Calculated properties

We ran TASK on a Ga dangling bond with N_3 back-bonding and an added S, near the SiO$_{2}$/GaN interface on the polar faces (in the GaN, 0.7 Å away from interface 1 with SiO$_{2}$, gallium face (0001)) (remark: one site in one model; shallow levels aren't counted; a lower structure may be missing; the passivant also bonds to other atoms) and found that its equilibrium charge state with E$_{F}$ = E$_{VBM}$ of GaN is 1 e and its favored charge state under n-type-limit conditions, E$_{F}$ = E$_{C}$ of GaN is -1 e. We ran HISS on interstitial H near the HfO$_{2}$/GaN(0001) interface (1.1 Å into the amorphous HfO2 from interface 1, the Ga face, (0001), of GaN against HfO2, bonded to 1 O at charge +1, bonded to 1 Ga + 1 Hf at charge -1) (remark: one site in one model; shallow levels aren't counted; its depth differs with its charge) and found that its equilibrium charge state with E$_{F}$ = E$_{VBM}$ of GaN is 1 e and its favored charge state under n-type-limit conditions, E$_{F}$ = E$_{C}$ of GaN is -1 e. When a Ga DB (N_3 back-bonds) with added F near the Si$_{3}$N$_{4}$/GaN(1$\bar{1}$00) interface (depth in GaN = 0.6 Å, relative to interface 1) is calculated with TASK (remark: one site in one model; shallow levels aren't counted; a lower structure may be missing; the passivant also bonds to other atoms; the carrier is trapped on other atoms nearby), the equilibrium charge state with E$_{F}$ = E$_{VBM}$ of GaN is 1 e and the favored charge state under n-type-limit conditions, E$_{F}$ = E$_{C}$ of GaN is 0.00 e.